{"compound": "an O vacancy near the interface of orthorhombic HfO2(100) on amorphous SiO2", "system": "4.6 Å into the amorphous SiO2 from interface 2, at a site bonded to 2 Si", "method": "HISS", "remark": "one site in one model; a metastable level in HSE06; the same calculation in HSE06 missed its lab check", "position of the +1/0 level above the valence-band top of orthorhombic HfO2 [eV]": 1.43}